Calculated properties

Mg2Ni3Rh [P63/mmc]
functional: r2SCAN
number of 3d electrons per nickel atom in filled states: 8.9
occupied Ni 3d band centre relative to E$_{F}$: -2.02 eV
number of 4d electrons per rhodium atom in filled states: 8.7
occupied Rh 4d band centre relative to E$_{F}$: -2.90 eV

C10H20N4O3 [P-1]
functional: r²SCAN+rVV10
number of 2p electrons per nitrogen atom in filled states: 3.4
nitrogen 2p band centre (filled states only, valence band top at zero): -4.96 eV

orthorhombic Ba$_{2}$CdS$_{3}$ [Pnma, No. 62]
functional: r²SCAN+rVV10
number of 5p electrons per barium atom in filled states: 6.0
barium 5p band centre (filled states only, valence band top at zero): -11.86 eV
number of 4d electrons per cadmium atom in filled states: 10
cadmium 4d band centre (filled states only, valence band top at zero): -7.66 eV
number of 3p electrons per sulfur atom in filled states: 5.4
sulfur 3p band centre (filled states only, valence band top at zero): -1.33 eV

LaSnTe3 [C2/m]
functional: r²SCAN+rVV10
number of 5s electrons per tellurium atom in filled states: 1.7
tellurium 5s band centre (filled states only, valence band top at zero): -10.90 eV
number of 5p electrons per tellurium atom in filled states: 4.4
tellurium 5p band centre (filled states only, valence band top at zero): -2.40 eV

orthorhombic C$_{4}$H$_{6}$CuO$_{5}$ [Pmn2$_{1}$, No. 31]
functional: r²SCAN+rVV10
number of 3d electrons per copper atom in filled states: 9.2
copper 3d band centre (filled states only, valence band top at zero): -1.95 eV
number of 1s electrons per hydrogen atom in filled states: 0.6
hydrogen 1s band centre (filled states only, valence band top at zero): -5.70 eV
number of 2p electrons per carbon atom in filled states: 2.4
carbon 2p band centre (filled states only, valence band top at zero): -5.37 eV

Rb2PdIBr3 [Amm2]
functional: r²SCAN+rVV10
number of 4p electrons per rubidium atom in filled states: 6.0
rubidium 4p band centre (filled states only, valence band top at zero): -9.80 eV
number of 4d electrons per palladium atom in filled states: 9.0
palladium 4d band centre (filled states only, valence band top at zero): -1.63 eV
number of 5p electrons per iodine atom in filled states: 5.4
iodine 5p band centre (filled states only, valence band top at zero): -1.39 eV

orthorhombic TiNb$_{2}$Pt [Ama2, No. 40]
functional: r2SCAN
number of 3d electrons per titanium atom in filled states: 2.8
occupied Ti 3d band centre relative to E$_{F}$: -1.68 eV
number of 4d electrons per niobium atom in filled states: 4.3
occupied Nb 4d band centre relative to E$_{F}$: -2.21 eV
number of 5d electrons per platinum atom in filled states: 8.7
occupied Pt 5d band centre relative to E$_{F}$: -4.38 eV

hexagonal CsV$_{3}$O$_{6}$(SeO$_{3}$)$_{2}$ [P6$_{3}$, No. 173]
functional: r2SCAN
number of 5p electrons per cesium atom in filled states: 6.0
cesium 5p band centre (filled states only, valence band top at zero): -5.81 eV
number of 3d electrons per vanadium atom in filled states: 2.9
vanadium 3d band centre (filled states only, valence band top at zero): -3.18 eV
number of 4p electrons per selenium atom in filled states: 2.1
selenium 4p band centre (filled states only, valence band top at zero): -4.83 eV

Sc6Ni16Al7 [Fm-3m]
functional: r2SCAN
number of 3d electrons per scandium atom in filled states: 1.8
occupied Sc 3d band centre relative to E$_{F}$: -2.11 eV
number of 3d electrons per nickel atom in filled states: 8.9
occupied Ni 3d band centre relative to E$_{F}$: -2.06 eV
number of 3p electrons per aluminum atom in filled states: 2.6
occupied Al 3p band centre relative to E$_{F}$: -3.38 eV

orthorhombic ErRhB$_{4}$ [Pbam, No. 55]
functional: r2SCAN
number of 5d electrons per erbium atom in filled states: 2.0
occupied Er 5d band centre relative to E$_{F}$: -4.60 eV
number of 4d electrons per rhodium atom in filled states: 7.9
occupied Rh 4d band centre relative to E$_{F}$: -3.98 eV
number of 2p electrons per boron atom in filled states: 2.5
occupied B 2p band centre relative to E$_{F}$: -4.94 eV

orthorhombic Sr$_{3}$AgAu$_{2}$ [Cmmm, No. 65]
functional: r2SCAN
number of 4d electrons per silver atom in filled states: 9.9
occupied Ag 4d band centre relative to E$_{F}$: -5.02 eV
number of 5d electrons per gold atom in filled states: 9.9
occupied Au 5d band centre relative to E$_{F}$: -4.59 eV

triclinic K$_{2}$ZnSb(SH)S$_{3}$ [P-1, No. 2]
functional: r2SCAN
number of 5p electrons per antimony atom in filled states: 2.6
number of 1s electrons per hydrogen atom in filled states: 0.5
hydrogen 1s band centre (filled states only, valence band top at zero): -4.64 eV
number of 3p electrons per sulfur atom in filled states: 5.0
sulfur 3p band centre (filled states only, valence band top at zero): -1.75 eV

monoclinic TaRhPt$_{3}$ [C2/c, No. 15]
functional: r2SCAN
number of 5d electrons per tantalum atom in filled states: 3.8
occupied Ta 5d band centre relative to E$_{F}$: -3.56 eV
number of 4d electrons per rhodium atom in filled states: 8.3
occupied Rh 4d band centre relative to E$_{F}$: -2.76 eV
number of 5d electrons per platinum atom in filled states: 8.9
occupied Pt 5d band centre relative to E$_{F}$: -3.83 eV

orthorhombic Hf$_{5}$ZrIn$_{6}$ [Immm, No. 71]
functional: r2SCAN
number of 5d electrons per hafnium atom in filled states: 3.1
occupied Hf 5d band centre relative to E$_{F}$: -1.77 eV
number of 4d electrons per zirconium atom in filled states: 3.2
occupied Zr 4d band centre relative to E$_{F}$: -1.63 eV
number of 5s electrons per indium atom in filled states: 1.0
occupied In 5s band centre relative to E$_{F}$: -6.34 eV

C8H16Cl2O4Pu [P-1]
functional: r²SCAN+rVV10
number of 6d electrons per plutonium atom in filled states: 1.6
plutonium 6d band centre (filled states only, valence band top at zero): -3.37 eV
number of 5f electrons per plutonium atom in filled states: 4.9
plutonium 5f band centre (filled states only, valence band top at zero): -1.77 eV
number of 1s electrons per hydrogen atom in filled states: 0.7
hydrogen 1s band centre (filled states only, valence band top at zero): -4.44 eV

Ba6Y2Ga4O15 [P2/c]
functional: r2SCAN
number of 4p electrons per gallium atom in filled states: 0.8
gallium 4p band centre (filled states only, valence band top at zero): -2.50 eV
number of 2p electrons per oxygen atom in filled states: 5.1
oxygen 2p band centre (filled states only, valence band top at zero): -1.27 eV

Ba2Ta6O15(TeO3)2 [C2/m]
functional: r2SCAN
number of 5p electrons per tellurium atom in filled states: 1.9
tellurium 5p band centre (filled states only, valence band top at zero): -4.01 eV
number of 2p electrons per oxygen atom in filled states: 5.0
oxygen 2p band centre (filled states only, valence band top at zero): -2.34 eV

orthorhombic BaPa$_{2}$F$_{11}$ [Ibam, No. 72]
functional: r2SCAN
number of 5p electrons per barium atom in filled states: 5.9
occupied Ba 5p band centre relative to E$_{F}$: -12.80 eV
number of 6d electrons per protactinium atom in filled states: 1.2
occupied Pa 6d band centre relative to E$_{F}$: -7.10 eV
number of 5f electrons per protactinium atom in filled states: 1.5
occupied Pa 5f band centre relative to E$_{F}$: -4.29 eV

rhombohedral GeSb$_{3}$Se$_{6}$ [R3, No. 146]
functional: r²SCAN+rVV10
number of 4s electrons per germanium atom in filled states: 1.7
occupied Ge 4s band centre relative to E$_{F}$: -7.44 eV
number of 4p electrons per germanium atom in filled states: 2.1
number of 5s electrons per antimony atom in filled states: 1.8
occupied Sb 5s band centre relative to E$_{F}$: -8.76 eV
number of 5p electrons per antimony atom in filled states: 2.5

monoclinic NaIn$_{2}$WF$_{8}$ [C2/m, No. 12]
functional: r²SCAN+U
number of 2p electrons per fluorine atom in filled states: 5.6
fluorine 2p band centre (filled states only, valence band top at zero): -6.22 eV

cubic Fe$_{6}$Zn$_{2}$B [Fm-3m, No. 225]
functional: r2SCAN
number of 3d electrons per iron atom in filled states: 6.8
occupied Fe 3d band centre relative to E$_{F}$: -2.81 eV
number of 3d electrons per zinc atom in filled states: 10
occupied Zn 3d band centre relative to E$_{F}$: -7.43 eV
number of 2p electrons per boron atom in filled states: 2.9
occupied B 2p band centre relative to E$_{F}$: -4.48 eV

monoclinic Fr$_{2}$ReF$_{7}$ [C2/c, No. 15]
functional: r2SCAN
number of 5d electrons per rhenium atom in filled states: 4.0
rhenium 5d band centre (filled states only, valence band top at zero): -4.83 eV
number of 2p electrons per fluorine atom in filled states: 5.6
fluorine 2p band centre (filled states only, valence band top at zero): -4.68 eV

monoclinic ordered Mg$_{0.5}$Zn$_{0.5}$Se [Cm, No. 8]
functional: r²SCAN+rVV10
number of 3d electrons per zinc atom in filled states: 10
zinc 3d band centre (filled states only, valence band top at zero): -5.98 eV
number of 4p electrons per selenium atom in filled states: 5.3
selenium 4p band centre (filled states only, valence band top at zero): -1.90 eV

L12 NbRh$_{3}$
functional: r2SCAN
number of 4d electrons per niobium atom in filled states: 4.0
occupied Nb 4d band centre relative to E$_{F}$: -3.27 eV
number of 4d electrons per rhodium atom in filled states: 8.2
occupied Rh 4d band centre relative to E$_{F}$: -3.06 eV